Calculated properties

clean Si(001)-2×1, strained by +3.0% in its plane, reaction C (second layer) + Si (top layer) → C (top layer) + Si (second layer) (direct exchange between the top two layers; the two bonded atoms swap places directly, with no adatom or vacancy to help), 2.51 nm² cell
functional: RPBE//r2SCAN+rVV10
remark: not checked against measurements; a bare dimer is flat rather than buckled in some state; on this stretched face a flat dimer may be lower; the surface rearranged as it relaxed
Δ_rE: -0.63 eV

otherwise bare GaN(10-10), reaction CH3* + H* → CH4(g) (recombinative desorption) at two bonded surface atoms (Ga-CH3 and N-H), 1.32 nm² cell
functional: r2SCAN+rVV10
d(C–H) at the TS (bond formed): 1.37 angstrom
d(Ga–C) at the TS (bond cleaved): 2.20 angstrom
d(N–H) at the TS (bond cleaved): 1.46 angstrom
lower bound on the imaginary mode frequency at the first-order saddle point: 1503 cm⁻¹

aqueous cleavage of the Si-H bond of Si(SiH3)3-H (a cluster model of silicon) by water (helped by F⁻), 3 further explicit waters, etchant at 1 mol/L, associative path
functional: DLPNO-CCSD(T)/CBS//B3LYP-D4 plus ωB97M-V/SMD solvation
remark: this method missed its lab check
free energy of the pre-reaction complex with respect to the isolated reactants at 25 °C: 32.1 kJ mol⁻¹
ΔG‡(TS1) relative to separated reactants (Si–O formation + 2 H transfers, 25 °C): 124.7 kJ mol⁻¹
ΔG_IM relative to the sum of the isolated reactants (adduct intermediate, T = 25 °C): 107.5 kJ mol⁻¹
ΔG_TS2 (Si-H breaking + H transfer, T = 25 °C, relative to the free reactants): 139.4 kJ mol⁻¹
G_rel of the product complex (25 °C, reference: infinitely separated reactants): -15.0 kJ mol⁻¹

gas-phase electron-impact dissociative ionization e + SiHFClBr → SiHClBr⁺ + F + 2e
functional: ωB97M-V//ωB97X-D3(BJ)
remark: not checked against measurements
thermodynamic energy threshold E_thr at 0 K: 14.21 eV

the reaction Al(CH3CH(CH2)CH3)2* + CuCl* → Al(CH3CH(CH2)CH3)2Cl* + Cu* on Al-terminated θ-CuAl2(001)
functional: rev-vdW-DF2
remark: this method missed its lab check; the saddle has no imaginary mode on a rigid slab; the surface itself rearranges
activation energy relative to the separately adsorbed reactants: 0.48 eV

amorphous HfO2 with 6.7 OH per nm², surface Hf atom (bonded to 6 O, and to N of the adsorbate; 3.2 Å below the adsorbate-free surface's top heavy atom) beside intact adsorbed NH3, coverage 0.84 per nm²
functional: r2SCAN+rVV10
remark: one small patch, and a learned potential made the glass
smallest bond length d(Hf–O): 2.01 angstrom
d_max(Hf–O): 2.26 angstrom
surface–adsorbate Hf–N bond length: 2.42 angstrom

bare ruthenium(0001), reaction Ru(tmm)(CO)3 → C7H5O3Ru* + H* (by C-H scission; Ru(tmm)(CO)3 = tricarbonyl(trimethylenemethane)ruthenium) at a full inhibitor layer of trimethoxy(propyl)silane (bound by Si(nPr)(OMe)3 → SiC6H15O3* + ½ H2; 1.9 per nm²), 1.57 nm² cell
functional: r2SCAN+rVV10
remark: not checked against measurements; an unconfirmed saddle; the inhibitors move aside, over an unknown barrier
apparent activation energy relative to the separated reactants: 0.14 eV
transition-state energy relative to the adsorbed state: 0.69 eV
E_TS(inhibited) − E_TS(uninhibited), each at its best site: 3.77 eV

short-circuited Cu(111)/Hf0.5Zr0.5O2(001)/Cu(111) capacitor with a polar Pca2_1 film, 8 cation planes thick, ordered alloy, fcc Cu strained to fit the film, abrupt single-domain model, polarization counted from cubic fluorite, planes counted from the interface that the polarization points away from
functional: r2SCAN+rVV10
remark: not checked against measurements
DOS at the Fermi level in cation layer 1: 0.040 per eV per cation
DOS at the Fermi level in cation layer 2: 0.0019 per eV per cation
DOS at the Fermi level in cation layer 3: 0.00012 per eV per cation
DOS at the Fermi level in cation layer 4: 1.3e-05 per eV per cation
DOS at the Fermi level in cation layer 5: 4.2e-05 per eV per cation
DOS at the Fermi level in cation layer 6: 0.00051 per eV per cation

centrosymmetric orthorhombic (Pbcn) HfO2 with Ca dopants on 3.12% of the metal sites and dopant-compensating vacancies on 1.56% of the O sites, stress-free, one quasi-random Hf31CaO63 cell
functional: r2SCAN+rVV10
effective number of nearest neighbors of Ca: 5.0
average bond length of Ca: 2.260 angstrom
effective number of nearest neighbors of Hf: 5.8
average bond length of Hf: 2.077 angstrom
effective number of nearest neighbors of O: 2.9
average bond length of O: 2.080 angstrom

CH3NCH(ads) on Ir(111)
functional: optB88-vdW//rev-vdW-DF2
remark: the same calculation in rev-vdW-DF2 missed its lab check
formation energy (gas-phase references: CH4, NH3, H2): 1.35 eV

amorphous indium gallium zinc oxide (In:Ga:Zn = 1:4:1 in atomic ratio) with interstitial hydrogen, 174-atom sample no. 6, Fermi level at the conduction band minimum, against ½H2
functional: DFT-HSE06
remark: a learned potential made the glass; not checked against measurements; includes a lasting rearrangement of the glass
formation energy E_f at the most favorable site for OH with two neighboring trapped electrons at charge -1: -0.51 eV

a-InGaZnO4 functionalized with OH at 6.9 groups/nm², C atom (in a molecule with no bond to the surface; bonded to 3 H and Si; one of 3 alike) of intact adsorbed SiMe3(NMe2), coverage 0.86 per nm²
functional: r2SCAN ΔSCF on r2SCAN+rVV10 geometries
remark: not checked against measurements; one small patch, and a learned potential made the glass; the surface is metastable, as it has a lower form
C 1s CLS (reference: C bonded to 3 H and 1 Si in gaseous TMSDMA): -1.11 eV
initial-state C 1s binding-energy shift vs. C bound to 3 H and Si in gas-phase (dimethylamino)trimethylsilane (DMATMS): 0.21 eV
final-state component of the C 1s CLS vs C bonded to 3 H and Si in Me3SiNMe2(g): -1.32 eV

amorphous In-Zn mixed oxide with a molar In-to-Zn ratio of 1:1, O atom (bonded to 2 In and 2 Zn at 1.98 to 2.16 Å), defect-free, quenched sample 2
functional: DFT-r2SCAN
remark: such values missed their lab check; a learned potential made the glass
C_Q (e²qQ/h) of ¹⁷O: 1.70 MHz
EFG asymmetry parameter η: 0.60

gas-phase ion-pair formation e⁻ + BMe3(PH3) → BMe2(PH3)⁺ + CH3⁻ + e⁻
functional: PBE0-D3(BJ)//ωB97X-D3(BJ)
remark: not checked against measurements
thermodynamic energy threshold E_thr at 0 K: 9.10 eV

amorphous In-Ga-Zn oxide (In:Ga:Zn = 1:1:4), O atom (bonded to 1 In, 1 Ga and 2 Zn at 1.86 to 2.23 Å), defect-free, quenched sample 3
functional: DFT-r2SCAN
remark: such values missed their lab check; a learned potential made the glass
C_Q (e²qQ/h) of ¹⁷O: 3.61 MHz
EFG asymmetry parameter η: 0.30

B occupying an interstitial site at the (101) twin boundary of C54-structured TiSi2, 1.24 solute atoms per nm², with a the shortest axis and c the longest
functional: DFT-r2SCAN
remark: not checked against measurements; the solute's site lies off the boundary plane
E_seg at the most stable site vs. the same site type in bulk TiSi2 (negative if bound): 0.22 eV

ZrO2 (Pca21), Mn on Zr's site
functional: DFT-r2SCAN
number of unpaired electrons in the 0 charge state: 3
number of unpaired electrons in the -1 charge state: 4
number of unpaired electrons in the -2 charge state: 5
Mn site-projected magnetic moment inside the PAW augmentation sphere, defect charge 0: 2.91 Bohr magnetons
Mn site-projected magnetic moment inside the PAW augmentation sphere, defect charge -1: 3.75 Bohr magnetons
Mn site-projected magnetic moment inside the PAW augmentation sphere, defect charge -2: 4.52 Bohr magnetons

the aqueous cleavage of the Si-Si bond of SiH2(OH)-SiH2PH2 (a cluster model of phosphorus-doped silicon) by HF2⁻, 3 further explicit waters, etchant at 1 mol/L, associative path
functional: ωB97M-V/SMD//B3LYP-D4
remark: this method missed its lab check
electronic energy of the product complex relative to the isolated reactants: -168.6 kJ mol⁻¹

H-terminated Si(001)-(2×1) except at the reaction site, reaction SiHCl3(g) → SiCl3* + H* (dissociative adsorption) at the two atoms of one dimer (bare Si and bare Si), 2.36 nm² cell
functional: transition-state theory on rev-vdW-DF2//r2SCAN+rVV10
remark: r2SCAN+rVV10 missed its lab check on barriers
log10(rate/s⁻¹) per free site from the gas at 1 Torr, 400 °C: 0.8
log10(rate/s⁻¹) per free site from the gas at 1 Torr, 600 °C: 1.0
log10(rate/s⁻¹) per free site from the gas at 1 Torr, 800 °C: 1.1
log10(rate/s⁻¹) per free site from the gas at 1 Torr, 1000 °C: 1.2
lg(k/s⁻¹), adsorbed state → TS, at 400 °C: 9.3
lg(k/s⁻¹), adsorbed state → TS, at 600 °C: 9.9

bond scission of adsorbed MoHI3 that gives MoI3* and H* on molybdenum (110)
functional: rev-vdW-DF2
remark: this method missed its lab check
intrinsic activation energy of the surface step, from the adsorbed reactant: 0.30 eV

a-In–Ga–Zn–O with cation ratio In:Ga:Zn = 2:3:1, Ga atom (bonded to 5 O; 2.69 Å from the defect) at interstitial H (charge -1; as H on metal; nearest metals Zn at 1.6 Å, Ga at 2.6 Å, Ga at 2.7 Å, Ga at 3.1 Å and Ga at 3.1 Å)
functional: HSE06 on r2SCAN geometries
remark: such values missed their lab check; a learned potential made the glass; usually not the lowest form at this charge
nuclear quadrupole coupling constant C_Q of ⁷¹Ga: -18.1 MHz

O-vacancy defect near the interface of an amorphous HfO2 film on amorphous InGaZnO4, 6.4 Å into the amorphous InGaZnO4 from interface 1, at a site bonded to 1 Ga + 2 In + 1 Zn
functional: TASK
remark: one site in one model; a metastable level in HSE06; the same calculation in HSE06 missed its lab check
ε(+1/0) − E_VBM, a-InGaZnO4: 1.15 eV

Li2AgAl (F-43m), (001) top surface, current in that plane and perpendicular to [110], single crystal with fully diffuse surfaces
functional: r2SCAN + a Boltzmann size-effect model
remark: not checked against measurements; its bulk resistivity comes from a calculation that missed its lab check
295 K resistivity of a 5 nm-thick film: 15.1 micro-ohm cm
295 K resistivity of a 10 nm-thick film: 11.1 micro-ohm cm
295 K resistivity of a 20 nm-thick film: 8.84 micro-ohm cm

gaseous PbH3, name: lead trihydride
functional: r2SCAN-D4//ωB97X-D3(BJ)
remark: not checked against measurements
vertical IP: 8.44 eV
adiabatic IE: 7.57 eV
EA (vertical): 1.51 eV
adiabatic electron affinity: 2.16 eV
anion vertical detachment energy: 2.56 eV